{"formula": "VZrGe", "sg": "I4/mmm, tetragonal", "xc": "RPA@r2SCAN", "enthalpy of formation [eV/atom]": -0.75}